r2SCAN+rVV10 run on a shorted capacitor of wurtzite AlN (0001) between Ni-ended NiSi2(001) electrodes, 8 cation planes thick, fluorite-type NiSi2 strained to fit the film, abrupt single-domain model, polarized from bottom to top, with one N vacancy in the outermost layer at the top interface, one per 75 Å², neutral cell, planes counted from the interface that the polarization points away from (remark: not checked against measurements; an electrode reconstructed) finished: defect-induced band shift in cation layer 7 with respect to the Fermi level = -0.33 eV, defect-induced band shift in cation layer 8 with respect to the Fermi level = -0.12 eV
r2SCAN+rVV10 run on ferroelectric orthorhombic (Pca2_1) HfO2(001) sandwiched between RhAl(110) electrodes under short-circuit conditions, 8 cation planes thick, CsCl-type RhAl strained to fit the film, abrupt single-domain model, polarization counted from cubic fluorite, polarized from bottom to top, with one O moved from the film's outermost layer into the electrode at the top interface, one per 79 Å², neutral cell, planes counted from the interface that the polarization points away from (remark: not checked against measurements; an electrode reconstructed) finished: defect-induced band shift in cation layer 7 with respect to the Fermi level = -0.18 eV, defect-induced band shift in cation layer 8 with respect to the Fermi level = -0.16 eV